As measured, CoSO4 (phase not stated) has a density of 3.71 g/cm³ (given as specific gravity). We ran r2SCAN+U on CoSO4 [F-43m] and found that its energy above hull is 131 meV/atom and its density is 2.12 g/cm³.